DFT results

hybrid DFT (HSE06) run on interstitial H atom near the interface of Si3N4 with GaN(1-100), 3.4 Å into the amorphous Si3N4 from interface 2, bonded to 1 N at charge +1, bonded to 1 Si at charge -1 (remark: one site in one model; a metastable level; the H stays a proton, with its electrons on the stack's own atoms; this method missed its lab check) finished: transition level above valence band of GaN (0/-1) = 2.76 eV, transition level below conduction band of GaN (0/-1) = 0.45 eV, transition level above valence band of amorphous Si3N4 (0/-1) = 1.80 eV, transition level below conduction band of amorphous Si3N4 (0/-1) = 2.64 eV
LAK on r²SCAN geometries run on amorphous In-Ga-Zn oxide (In:Ga:Zn = 1:2:1), In atom (bonded to 5 O; 3.77 Å from the defect) at an O vacancy with one H 3.9 Å away (charge -1; as H on metal; the missing O was bonded to 1 In, 2 Ga and 1 Zn; the metals nearest to the vacant site are Ga at 1.8 Å, In at 2.0 Å, In at 2.2 Å, Zn at 2.5 Å and In at 3.2 Å) (remark: such values missed their lab check, which had only other elements; a learned potential made the glass; the structure isn't a minimum in HSE06; metals trap two of the electrons, and in HSE06 such forms are almost never as stable as charge +1) finished: quadrupole coupling C_Q of ¹¹⁵In = -249 MHz
hybrid DFT (HSE06) run on monoclinic hafnia, lutetium–sulfur complex (Lu_Hf–S_O), charge 0, spin 1/2, on the O site with 3 Hf at a mean 2.08 Å, about C1 symmetry, nucleus: Lu with 6 O at 2.14 to 2.31 Å and 1 S at 2.89 Å, part of the defect, 2.89 Å from the atom with the most spin (remark: this charge is never the stable one) finished: net spin on the atom (in its Voronoi cell) = 0.021 electrons, net s spin on the atom (in its PAW sphere) = 0.001 electrons, net p spin on the atom (in its PAW sphere) = 0.002 electrons, net d spin on the atom (in its PAW sphere) = 0.010 electrons, net f spin on the atom (in its PAW sphere) = 0.004 electrons
DFT-PBEsol run on OH-terminated α-cristobalite SiO2(101) with 4.9 single Si-OH groups per nm², band of the Sn-O stretch of OH bonded to Sn (the lower in wavenumber of 2 such; one mode per cell) at the reacting site before the step Sn-O-H* + HfCl4 → Sn-O-HfCl3* + HCl (earlier: SnCl4 binds at O-H and loses Cl as HCl, then H2O replaces the grafted group's Cl with OH, releasing HCl (three times)), 1.6 nm² cell (remark: not checked against measurements) finished: infrared intensity (per cell, field normal to the surface) = 5.5 km/mol
DFT-PBEsol run on tantalum metal (Ta) (space group Im-3m), Ru randomly substituted for Ta, 12.0 per 100 lattice sites finished: typical distance from Ru to the nearest Ru = 3.03 Å, typical distance from Ru to the nearest Ta = 2.71 Å, typical distance from Ta to the nearest Ta = 2.78 Å
LAK on r²SCAN geometries run on a-InZnO (In:Zn = 1:2), Zn atom (bonded to 4 O at 1.96 to 2.01 Å) (the higher in coupling of 2 such), defect-free, quenched sample 6 (remark: such values missed their lab check; a learned potential made the glass) finished: quadrupole coupling C_Q of ⁶⁷Zn = 33.6 MHz
PBEsol on rescaled r²SCAN geometries run on ZrSi2 (space group Cmcm), free-standing 0.99 nm thick (010) film, 6 atomic layers, both faces Si-terminated and cut 2.14 Å above the next Zr layer (remark: this method missed its lab check on elements' work functions) finished: work function = 5.31 eV
ωB97M-V/SMD//B3LYP-D4 run on second transition state in the aqueous cleavage of the Si-Si bond of Si(OH)F-Si on an edge of a ten-atom cage cut from silicon and capped with H, as on a (100) face (a cluster model of silicon) by HF with H3O⁺, 3 further explicit waters, etchant at 1 mol/L, its parts already together, associative path; at this point: Si-Si breaks and H transfer finished: Si-Si Wiberg bond order (bond to the leaving group) = 0.10, intrinsic atomic orbital charge on the central Si = 1.62 e, intrinsic atomic orbital charge on the leaving Si = -0.42 e